Calculated properties

Within r2SCAN+U, Na2Sc2VO6 [C2/m] is found to have a magnetic moment of 0.09 μB/atom. Within DFT-r2SCAN, CoRh [P$\bar{6}$m2, hexagonal] is found to have a magnetic moment of 1.37 μB/atom. Within DFT-r2SCAN, La$_{2}$Rh$_{4}$As$_{3}$P [P$\bar{4}$m2, tetragonal] is found to have a magnetic moment of 0.00 μB/atom. Within DFT-r2SCAN, FePd2Pt5 [I4/mmm] is found to have a magnetic moment of 0.74 μB/atom. In experiments on YFeAl (MgZn2 type, P63/mmc), the saturation moment per atom is 0.033 μB. Within DFT-r2SCAN, YFeAl [Imma, orthorhombic] is found to have a magnetic moment of 0.00 μB/atom. K4LiPu3O8 [C2/m] was studied in r2SCAN+U, where its magnetic moment equals 0.31 μB/atom. VMnCoGe [F$\bar{4}$3m, cubic] was studied in DFT-r2SCAN, where its magnetic moment equals 0.00 μB/atom. Mn2Co5GeB2 [P4/mbm] was studied in DFT-r2SCAN, where its magnetic moment equals 1.01 μB/atom. Within r2SCAN+rVV10, Li$_{3}$USn$_{2}$Te$_{6}$ [C2/m, monoclinic] is found to have a magnetic moment of 0.00 μB/atom. Within DFT-r2SCAN, Sc$_{4}$ZrCo [C2/m, monoclinic] is found to have a magnetic moment of 0.02 μB/atom. La$_{2}$VIr$_{3}$P$_{4}$ [P$\bar{4}$m2, tetragonal] was studied in DFT-r2SCAN, where its magnetic moment equals 0.00 μB/atom. Na$_{2}$TlTiCl$_{6}$ [P1, triclinic] was studied in r2SCAN+U+rVV10, where its magnetic moment equals 0.10 μB/atom. Pu$_{2}$SeCl$_{2}$ [R$\bar{3}$m, rhombohedral] was studied in r2SCAN+rVV10, where its magnetic moment equals 0.00 μB/atom. ScCo$_{4}$Sn [F$\bar{4}$3m, cubic] was studied in DFT-r2SCAN, where its magnetic moment equals 1.16 μB/atom. Within r2SCAN+U, CoSb2O6 [P321] is found to have a magnetic moment of 0.11 μB/atom. Within DFT-r2SCAN, Hf2CrSi2 [P4/mbm] is found to have a magnetic moment of 0.00 μB/atom. Within DFT-r2SCAN, TiPt$_{5}$Zn$_{4}$ [P4/mmm, tetragonal] is found to have a magnetic moment of 0.00 μB/atom. Within DFT-r2SCAN, Cr4RhIr3 [Pmma] is found to have a magnetic moment of 0.00 μB/atom. Within DFT-r2SCAN, Mo$_{3}$FeRh$_{6}$ [P2$_{1}$/m, monoclinic] is found to have a magnetic moment of 0.00 μB/atom. potassium oxopentachloromolybdate(V) [Pnma, orthorhombic] was studied in r2SCAN+U+rVV10, where its magnetic moment equals 0.00 μB/atom. Within r2SCAN+U, CaLaTi$_{2}$O$_{6}$ [Pc, monoclinic] is found to have a magnetic moment of 0.10 μB/atom. Within DFT-r2SCAN, Fe3Pt12Cu [P4/mmm] is found to have a magnetic moment of 0.89 μB/atom. Within DFT-r2SCAN, Ba2CaMg2 [P21/m] is found to have a magnetic moment of 0.04 μB/atom. Within DFT-r2SCAN, PbCuHgO$_{4}$ [Imma, orthorhombic] is found to have a magnetic moment of 0.00 μB/atom.